DFT results

Task: estimate the PBEsol on HSE06 bands + SOC result for graphane (CH) [P-3m1, trigonal] (remark: doubtful).
Answer: electron mobility at 300 K (mean over directions) 430.6 cm²/(V s), electron mobility at 300 K (in the basal plane) 320.0 cm²/(V s), electron mobility at 300 K (along c) 651.7 cm²/(V s) and hole mobility at 300 K (along c) 0.119 cm²/(V s)

Q: What does PBEsol on HSE06 bands + SOC give for monoclinic Sc2InAlN4 [C2/m, monoclinic] (-1.6% uniaxial strain along [100])?
A: The electron mobility at 300 K (mean over directions) is 159.0 cm²/(V s), the electron mobility at 300 K (along the stress) is 137.9 cm²/(V s), the electron mobility at 300 K (across the stress, on average) is 169.5 cm²/(V s) and the hole mobility at 300 K (along the stress) is 168.0 cm²/(V s).

Q: What does PBEsol on HSE06 bands + SOC give for rhombohedral RbInO2 [R3m, rhombohedral]?
A: The electron mobility at 300 K (mean over directions) is 149.8 cm²/(V s), the electron mobility at 300 K (in the basal plane) is 164.1 cm²/(V s) and the electron mobility at 300 K (along c) is 121.3 cm²/(V s).

Q: What does PBEsol on HSE06 bands + SOC give for trigonal MgZn2O3 [P-3m1, trigonal]?
A: The electron mobility at 300 K (mean over directions) is 265.0 cm²/(V s), the electron mobility at 300 K (in the basal plane) is 258.3 cm²/(V s) and the electron mobility at 300 K (along c) is 278.3 cm²/(V s).